## (310) Nb2FeB2 surface (space group P4/mbm)
r2SCAN results
WF: 4.26 eV

## (0001) GdTaB4 surface (space group P6/mmm)
r2SCAN results
surface formation energy: 2.33 J m⁻²

## Sn2Te3 (space group R-3m)
r2SCAN+rVV10 results
phonon mean free path at 50% cumulative lattice thermal conductivity at 300 K (BTE, r2SCAN): 15.5 nm
relative weight of four-phonon processes in the scattering of heat-conducting phonons at 300 K (r2SCAN Boltzmann transport): 7.8 %

## TiCu5 (space group P-62m)
r2SCAN results
enthalpy of formation: -0.03 eV/atom